Computed values

According to HSE06 on r2SCAN geometries, a Ga atom (neighbours O at 1.83, 1.85, 1.89 and 1.97 Å; nearest metal Ga at 2.99 Å; 4.15 Å from the defect) at an O vacancy holding one H (charge 0; as H on metal; the missing O was bonded to 1 In and 2 Ga; nearest metals Ga at 1.9 Å, In at 2.2 Å, Ga at 2.3 Å, Ga at 3.1 Å and Ga at 3.5 Å) in amorphous In-Ga oxide (In:Ga = 1:5) (remark: not checked against measurements; a learned potential made the glass; this method's Ga and In couplings were 30 to 70% too small in two measured radicals; the isotropic part lacks core polarization; this form is never the stable one in HSE06) has an a_iso for ⁶⁹Ga of 412 MHz, a smallest-magnitude principal component of the ⁶⁹Ga HFC tensor of 389 MHz, a ⁶⁹Ga hyperfine tensor eigenvalue of second-largest magnitude of 391 MHz and a principal ⁶⁹Ga HFCC (largest in magnitude) of 455 MHz. According to r2SCAN, a Ga atom (neighbours O at 1.89, 1.91, 1.95, 1.98 and 1.99 Å; nearest metal Zn at 2.76 Å; 4.26 Å from the defect) at an O vacancy holding one H (charge 0; as H on metal; the missing O was bonded to 1 Ga and 3 Zn; nearest metals Ga at 2.0 Å, Zn at 2.0 Å, Zn at 2.3 Å, Zn at 2.4 Å and Ga at 3.6 Å) in amorphous Ga-Zn-O with Ga:Zn = 1:2 (remark: not checked against measurements; a learned potential made the glass; this method's Ga and In couplings were 30 to 70% too small in two measured radicals; the isotropic part lacks core polarization; this form is never the stable one in HSE06) has an a_iso for ⁶⁹Ga of 38.8 MHz, a smallest-magnitude principal component of the ⁶⁹Ga HFC tensor of 37.1 MHz, a ⁶⁹Ga hyperfine tensor eigenvalue of second-largest magnitude of 37.5 MHz and a principal ⁶⁹Ga HFCC (largest in magnitude) of 41.7 MHz. At the r2SCAN level, a Ga atom (neighbours O at 1.82, 1.82, 1.86 and 1.91 Å; nearest metal Zn at 3.08 Å; 4.43 Å from the defect) at an O vacancy (charge +1; the missing O was bonded to 2 Ga and 1 Zn; nearest metals Ga at 1.6 Å, Ga at 2.0 Å, Zn at 2.4 Å, Zn at 3.1 Å and Zn at 3.2 Å) in amorphous Ga-Zn oxide (Ga:Zn = 1:1) (remark: not checked against measurements; a learned potential made the glass; this method's Ga and In couplings were 30 to 70% too small in two measured radicals; the isotropic part lacks core polarization; this form is never the stable one in HSE06) shows an a_iso for ⁶⁹Ga of 39.7 MHz, a smallest-magnitude principal component of the ⁶⁹Ga HFC tensor of 37.0 MHz, a ⁶⁹Ga hyperfine tensor eigenvalue of second-largest magnitude of 37.5 MHz and a principal ⁶⁹Ga HFCC (largest in magnitude) of 44.5 MHz. At the HSE06 on r2SCAN geometries level, a Ga atom (neighbours O at 1.86, 1.86, 1.97 and 2.01 Å; nearest metal Ga at 2.66 Å; 1.8 Å from the defect) at an O vacancy with one H 3.0 Å away (charge 0; as H on metal; the missing O was bonded to 3 Ga; the metals nearest to the vacant site are Ga at 1.2 Å, Ga at 1.8 Å, Ga at 2.5 Å, Ga at 3.1 Å and Ga at 3.2 Å) in Ga2O3 in the amorphous phase (remark: not checked against measurements; a learned potential made the glass; this method's Ga and In couplings were 30 to 70% too small in two measured radicals; the isotropic part lacks core polarization; this form is never the stable one in HSE06) shows an a_iso for ⁶⁹Ga of 411 MHz, a smallest-magnitude principal component of the ⁶⁹Ga HFC tensor of 378 MHz, a ⁶⁹Ga hyperfine tensor eigenvalue of second-largest magnitude of 384 MHz and a principal ⁶⁹Ga HFCC (largest in magnitude) of 472 MHz. According to HSE06 on r2SCAN geometries, a Ga atom (neighbours O at 1.80, 1.86 and 1.87 Å; nearest metal Zn at 2.66 Å; 2.66 Å from the defect) with the most spin in its sphere at an O vacancy holding one H (charge 0; as H on metal; the missing O was bonded to 2 In and 2 Zn; nearest metals In at 2.0 Å, Zn at 2.2 Å, Zn at 2.2 Å, In at 2.2 Å and Ga at 2.7 Å) in low-density non-crystalline InGaZnO4 (mass density 5.24 g/cm³) (remark: not checked against measurements; a learned potential made the glass; it may ionize in a larger cell; this method's Ga and In couplings were 30 to 70% too small in two measured radicals; the isotropic part lacks core polarization; this form is never the stable one in HSE06) has an a_iso for ⁶⁹Ga of 1593 MHz, a smallest-magnitude principal component of the ⁶⁹Ga HFC tensor of 1521 MHz, a ⁶⁹Ga hyperfine tensor eigenvalue of second-largest magnitude of 1526 MHz and a principal ⁶⁹Ga HFCC (largest in magnitude) of 1732 MHz. According to r2SCAN, a Ga atom (neighbours O at 1.80, 1.82 and 1.84 Å; nearest metal Zn at 2.66 Å; 2.26 Å from the defect) at an O vacancy holding one H (charge 0; as H on metal; the missing O was bonded to 2 Ga and 1 Zn; nearest metals Ga at 1.7 Å, Zn at 2.0 Å, Ga at 2.3 Å, Zn at 3.2 Å and Ga at 3.3 Å) in amorphous In-Ga-Zn oxide (In:Ga:Zn = 1:3:6) (remark: not checked against measurements; a learned potential made the glass; this method's Ga and In couplings were 30 to 70% too small in two measured radicals; the isotropic part lacks core polarization; this form is never the stable one in HSE06) has an a_iso for ⁶⁹Ga of 633 MHz, a smallest-magnitude principal component of the ⁶⁹Ga HFC tensor of 576 MHz, a ⁶⁹Ga hyperfine tensor eigenvalue of second-largest magnitude of 581 MHz and a principal ⁶⁹Ga HFCC (largest in magnitude) of 743 MHz. At the LAK on r2SCAN geometries level, a Ga atom (neighbours O at 1.83, 1.87, 1.88 and 1.90 Å; nearest metal In at 3.11 Å; 6.9 Å from the defect) at an O vacancy holding one H (charge 0; as H on metal; the missing O was bonded to 1 In and 2 Ga; nearest metals Ga at 1.7 Å, Ga at 2.1 Å, In at 3.0 Å, Ga at 3.2 Å and Ga at 3.3 Å) in amorphous phase of In-Ga-Zn-O with 1:4:1 cation stoichiometry (remark: not checked against measurements; a learned potential made the glass; it may ionize in a larger cell; the isotropic part lacks core polarization; this form is never the stable one in HSE06) shows an a_iso for ⁶⁹Ga of 111 MHz, a smallest-magnitude principal component of the ⁶⁹Ga HFC tensor of 108 MHz, a ⁶⁹Ga hyperfine tensor eigenvalue of second-largest magnitude of 109 MHz and a principal ⁶⁹Ga HFCC (largest in magnitude) of 117 MHz.